When ZrNbB4 (P6/mmm, #191) is calculated with r2SCAN meta-GGA, the states at the Fermi level per eV per atom of its element (Zr 4d) is 0.36, the states at the Fermi level per eV per atom of its element (Nb 4d) is 0.62 and the states at the Fermi level per eV per atom of its element (B 2p) is 0.084.
We ran r2SCAN meta-GGA on Ca2PdPt4Ga3 (P-4m2, #115) and found that its field gradient Vzz (Ca) is 2.03 ×10²¹ V/m², its field gradient's asymmetry (Ca) is 0.07, its quadrupole coupling size (Ca) is 2.00 MHz, its highest NQR line (Ca) is 0.429 MHz, its field gradient Vzz (Pd) is -1.95 ×10²¹ V/m² and its field gradient's asymmetry (Pd) is 0.00.